C6H6N4O (space group P21/c) by r²SCAN+rVV10 => V_zz at the O nucleus -14.4 ×10²¹ V/m², quadrupole asymmetry parameter for oxygen 0.26, abs(C_Q) for O 8.91 MHz, highest zero-field quadrupole resonance frequency of the O nuclei 2.64 MHz
MgAl5 (space group P1) by r²SCAN => elastic stiffness C24 -10.1 GPa, elastic stiffness C25 2.2 GPa, elastic stiffness C26 -4.9 GPa, elastic stiffness C34 7.8 GPa, elastic stiffness C35 1.2 GPa, elastic stiffness C36 -1.7 GPa